Compound; Symmetry; Case; Method; Volume [Å³ per atom]
InAl2N3; P3m1; +3% biaxial strain in the (0001) plane; PET-MAD-S 1.6 (machine-learned potential); 13